Simulation summary

Q: What does RPBE//r²SCAN+rVV10 give for the removal of one surface atom as TiF4(g) on rearranged form of bare C54-TiSi2(001), after adsorbing 15.3 F per nm² (surface unit cell of 1.57 nm²) (remark: not checked against measurements; a rebuilt layer, which a real surface needn't reach; an upper bound)?
A: The lowest removal energy found among the sites, with any ligands supplied by the surface is 1.85 eV.

Q: What does DD-PBE0 on HSE06 geometries give for Ca on Ga's site next to Mn on Ga's site in wurtzite GaN (P63mc) (charge 0, spin 3/2, about Cs symmetry, nucleus: Ga with 4 N at 1.94 to 2.03 Å, 3.15 Å from the atom with the most spin) (remark: the isotropic part lacks core polarization)?
A: The A_iso(⁶⁹Ga) is 16.0 MHz and the dipolar hyperfine coupling T(⁶⁹Ga) (A∥ = A_iso + 2T) is 0.95 MHz.

Task: estimate the r²SCAN molecular dynamics result for one impact of a neutral 50 eV Ar atom on α-cristobalite SiO2(101) with 4.9 F per nm² (incident along the normal, aimed at a point 0.1 Å from the highest Si atom, on a line that passes 0.72 Å from F 1.3 Å above the top and 0.10 Å from Si 0.1 Å below the top, slab at 0 K, depths below the host's highest atom, negative above it) (remark: one trajectory, not a mean).
Answer: slab kinetic energy at 26.2 fs 25.04 eV, slab kinetic energy at 37.8 fs 27.90 eV, slab kinetic energy at 65.9 fs 18.95 eV, slab kinetic energy at 94.2 fs 19.86 eV, slab kinetic energy at 140.2 fs 17.21 eV and slab kinetic energy at 168.9 fs 17.78 eV

Q: What does DFT-r2SCAN give for an O atom (bonded to 2 In and 1 Ga; to 2 In, 1 Ga and 1 Zn without the defect; 2.79 Å from the defect) at an O vacancy holding one H (charge -1; as H on metal; the missing O was bonded to 3 In and 1 Ga; nearest metals Ga at 1.8 Å, In at 2.2 Å, In at 2.4 Å, In at 2.5 Å and Ga at 3.4 Å) in amorphous phase of In-Ga-Zn-O with 2:1:2 cation stoichiometry (remark: such values missed their lab check; a learned potential made the glass; it may ionize in a larger cell; metals trap two of the electrons, and in HSE06 such forms are almost never as stable as charge +1)?
A: The ¹⁷O quadrupole coupling constant (C_Q) is 3.43 MHz and the asymmetry parameter η of the electric field gradient tensor is 0.33.

Task: estimate the HSE06 ΔSCF result for a Zn atom (bonded to 4 O at 1.95 to 2.19 Å and 1 Cl at 2.38 Å; bonded to the added Cl; 2.2 Å into the amorphous InGaZnO4 from the interface) at an O vacancy with added Cl (charge +1; 3.3 Å into the amorphous InGaZnO4 from the interface) in a stack of SiO2 on InGaZnO4 (both amorphous) (remark: atoms' shifts narrowly missed their lab check; one small model of the interface; includes a wider rearrangement of the stack).
Answer: Zn 2p binding energy shift with respect to the same atom without the defect 0.79 eV

Q: What does PBEsol on r²SCAN geometries give for vanadium impurity atoms dissolved in tetragonal Ti2N (No. 136) (chemical potentials bounded by the elemental phases or spontaneous vacancy formation, competing compounds not considered) (remark: not checked against measurements)?
A: The Ti-rich equilibrium activation enthalpy of interstitial diffusion, with its most stable site as the zero of energy is 4.21 eV and the N-rich equilibrium activation enthalpy of interstitial diffusion, with its most stable site as the zero of energy is 6.42 eV.

Task: estimate the PBEsol on r²SCAN+rVV10 geometries result for a freestanding (111)-oriented monoclinic Hf0.5Zr0.5O2 (P21/c) thin film with a thickness of 6 cation layers (Hf and Zr in alternate planes, bare, 1 Sr on Hf sites and 1 O vacancy per 49 Å² cell, dopants in the outermost cation layer) (remark: not checked against measurements).
Answer: solution energy E_sol referenced to NaCl-type SrO and monoclinic HfO2 -0.667 eV per Sr and E_vac offset change vs. undoped film (dopant-side face − far face) -0.43 eV

Q: What does optB88-vdW on rev-vdW-DF2 geometries give for an ordered monolayer of the amine C18H39N (R-NH2 → RNH2*, R = octadecyl) on bare (110) surface of RuO2 (5.1 molecules per square nanometre, with 2 in the computational cell) (remark: not checked against measurements; r2SCAN+rVV10's magnetism here may be an artefact; without spin, though the layer may be magnetic)?
A: The per-molecule reaction energy ΔEr (from the uncoated surface and gaseous reactant, ΔEr < 0 favorable) is -3.42 eV.

Task: estimate the LAK on r²SCAN geometries result for an O atom (bonded to 4 Zn; 3.97 Å from the defect) at interstitial H (charge -1; as a hydroxyl; nearest metals Zn at 2.5 Å, Zn at 2.5 Å, Zn at 2.6 Å, Zn at 2.6 Å and Zn at 2.9 Å) in Ga-Zn-O in the amorphous phase (Ga:Zn at. ratio 1:5) (remark: such values missed their lab check; a learned potential made the glass; it may ionize in a larger cell; metals trap two of the electrons, and in HSE06 such forms are almost never as stable as charge +1; includes a lasting rearrangement of the glass).
Answer: ¹⁷O quadrupole coupling constant (C_Q) 4.27 MHz

Q: What does r²SCAN+rVV10 give for a shorted capacitor of polar (Pca21) Hf0.5Zr0.5O2 (001) between W(110) electrodes (8 cation planes thick, ordered alloy, bcc W strained to fit the film, single domain, polarization counted from cubic fluorite, with Ga in place of all the outermost cations and 1/2 O removed for each outermost cation at its top interface) (remark: not checked against measurements; an interface reacted)?
A: The change in mean electron barrier of both interfaces on polarization reversal (Pup − P_down) is -0.76 eV, the energy difference between polarization states (up minus down) is -1.23 J/m^2 and the top-electrode voltage at which both polarization states are equally stable (to first order) is 1.21 V.

Task: estimate the r²SCAN+rVV10 result for Zn/W co-substituted wurtzite GaN with cation-site fractions of 25% Zn and 8.33% W (zero external stress, single Ga32Zn12W4N48 SQS cell, concerted ferroelectric switching via layered hexagonal geometry) (remark: an electronic state is unsure).
Answer: V‡ per cation site 22.85 Å³ and c/a ratio at the transition state 1.418

Task: estimate the RPBE-D3//r²SCAN+rVV10 result for SiMe3(NMe2) adsorbed on bare β-Si3N4(10-10) (molecularly adsorbed at 0.76 per nm²) (remark: not checked against measurements; a bond of the surface opens).
Answer: adsorbate binding energy Eb (more negative = stronger binding) -2.88 eV